compound; space group; system; functional; orientation-averaged electron mobility at 300 K [cm2/V·s]; electron mobility μn (avg. in strained plane, T = 300 K) [cm2/V·s]; out-of-plane electron mobility at 300 K under in-plane strain [cm2/V·s]; μp at 300 K (isotropic average) [cm2/V·s]; μh (strain-plane average, 300 K) [cm2/V·s]; μh (300 K, perpendicular to the strained plane) [cm2/V·s]
AlPS4; I-4; -2% biaxial strain in the (001) plane; PBEsol on HSE06 bands with spin–orbit coupling; 36.25; 28.09; 52.56; 18.97; 17.54; 21.83